C$_{13}$H$_6$S$_{12}$ [P-1]
functional: r²SCAN+D3(BJ)
harmonic average of the effective mass of holes over crystal directions: 1.251 mₑ

Ca3Ga2O6 [I4/mmm]
functional: PBEsol
harmonic average of the effective mass of holes over crystal directions: 1.040 mₑ
VRH shear modulus G: 43.84 GPa
E$_{VRH}$: 118.7 GPa
elastic stiffness coefficient c$_{11}$: 183.8 GPa
elastic stiffness coefficient c$_{12}$: 171.4 GPa

Mg3SSe2 [P3m1]
functional: LDA
harmonic average of the effective mass of holes over crystal directions: 0.738 mₑ

Ge$_2$H$_4$O$_2$SSe [Pc], at p = 1 GPa
functional: optB88-vdW
harmonic average of the effective mass of holes over crystal directions: 1.079 mₑ

BaNiF$_6$ [R-3m], (0001) in-plane biaxial strain of +3%
functional: PBEsol
remark: doubtful
harmonic average of the effective mass of holes over crystal directions: 5.861 mₑ

CdGeCl$_6$ [R-3]
functional: GLLB-SC
remark: doubtful
harmonic average of the effective mass of holes over crystal directions: 1.918 mₑ

K$_2$Au$_2$TiSe$_4$ [C222], lattice parameters set to K$_2$Ag$_2$TiSe$_4$ values
functional: PBEsol
harmonic average of the effective mass of holes over crystal directions: 0.537 mₑ
median of the optical transition energies: 3.672 eV

Rb$_4$AuI$_2$Cl [P-1]
functional: PBEsol
remark: doubtful
harmonic average of the effective mass of holes over crystal directions: 2.524 mₑ